| Formula | Space group | Theory | Volume [A^3/atom] |
|---|---|---|---|
| CaN6 | Fddd | WC | 13 |